DFT results

tetragonal ScFe4Be8 (space group #139); GGA-PBE; density ρ 4.23 g/cm^3; decomposition energy ΔE_d (compound minus competing phases) 178 meV/atom; cohesive energy (E_coh) 4.21 eV per atom; N(E_F) 0.51 per eV per atom
1T-niobium disulfide; optB86b-vdW; total magnetic moment per atom 0.0 Bohr magnetons per atom